Q: What does DFT (LDA) give for TiCrSi3C5 (space group P3m1)?
A: The V/N is 11 Å^3/atom.

Task: estimate the r2SCAN+D3(BJ) result for SnPt2S2Se4 (space group C2, No. 5).
Answer: V/N 23 Å^3/atom